First-principles data

With r2SCAN, we obtain for wurtzite AlN with B on 12.5% of the cation sites and La on 12.5% of the cation sites (stress-free, one quasi-random Al36B6La6N48 cell, single domain) (remark: not checked against measurements) a piezoelectric coefficient e33 of 1.60 C/m², a piezoelectric coefficient e31 of -0.18 C/m², a piezoelectric coefficient e15 of -0.66 C/m² and a thin-film piezoelectric stress constant e31,f (clamped) of -0.78 C/m².
With r2SCAN, we obtain for the 3C polytype of SiC (F-43m) with tellurium substituting for 3.12% of the carbon at a dopant density of 1.5×10²¹ cm⁻³ (neutral dopants in a periodic supercell, undoped r2SCAN lattice parameters, without SOC) (remark: not checked against measurements) an energy shift of the top of the valence band on doping, with the cores of the host atoms lined up of 0.052 eV, a Bloch character retained by the valence band edge of 88 %, a Te contribution to the valence band maximum of 11 %, a doping-induced conduction band edge shift (aligned at the host cores) of -0.215 eV, an unfolded spectral weight of the conduction band minimum of 97 % and a Te share of the CB edge of 4.3 %.